Simulation summary

Al1 Ga1 S3 [Cc], +1% uniaxial strain along [001] / HSE / calculated minimum direct band gap 3.338 eV
Ag1 Sc1 Se2 [R3m] / MS2 / calculated minimum direct band gap 1.803 eV
Na1 S1 Se1 Y1 [R3m] / LMBJ / calculated minimum direct band gap 3.555 eV
Al5 Ga1 N6 [P3m1], -2% uniaxial strain along [0001] / DD-RSH-CAM / calculated minimum direct band gap 5.491 eV
Br1 Cl1 O4 Pb2 Sb2 [Amm2], -1.6% uniaxial strain along [001] / GGA-PBEsol / calculated minimum direct band gap 1.776 eV
I6 Na2 Pt1 [R3̄], +1.5% uniaxial strain along [11-20] / HLE16 / calculated minimum direct band gap 1.242 eV
Cd2 Mg2 S1 Te3 [P3m1] / AM05 / calculated minimum direct band gap 1.289 eV
As1 Ga1 O1 Zn1 [Pca2₁] / r²SCAN / calculated minimum direct band gap 0.834 eV
Cu2 Mg1 Te2 [R3̄m] / HSE12s / calculated minimum direct band gap 1.665 eV
BSCl [P21/m] / evGW@r²SCAN / calculated minimum direct band gap 5.116 eV
SrCaO2 [I41/amd] / HSE / calculated minimum direct band gap 5.007 eV
Pt1 S6 Sn2 [P3̄m1], on the lattice of Sn2PtSe6 / rev-vdW-DF2 / calculated minimum direct band gap 0.800 eV
Au1 Ir1 Te2 [R3̄m] / SCAN / calculated minimum direct band gap 1.385 eV
Al2 Se1 Te3 Zn1 [P1], -0.75% uniaxial strain along [001] / TASK / calculated minimum direct band gap 3.022 eV
H1 Sn1 [R3̄m] / HSE06+D3 (remark: doubtful: it relaxed to a cell whose proportions differ from the given one's by over 8%) / calculated minimum direct band gap 0.683 eV
BeCd4Se3Te2 [Imm2] / r²SCAN+D4 / calculated minimum direct band gap 1.019 eV